r2SCAN+rVV10 run on RbNa₂Y₃Hg₆ (P4/nmm) finished: shear modulus G = 17 GPa, Young's modulus E = 44 GPa
DFT (r2SCAN) run on Hf₃Au₂N₂ (R-3m) finished: shear modulus G = 73 GPa, Young's modulus E = 194 GPa